Calculated properties

an extra Ni atom in silicon-rich hydrogenated amorphous silicon nitride (SiN:H) with 13% H, charge +1, Fermi level at mid-gap, mean over cells' lowest sites
functional: HSE06 on r²SCAN geometries
remark: not checked against measurements; the glass is a bond-switching model; the glass settled further in some cells
solution energy with a gas-phase Ni atom as reference: -2.20 eV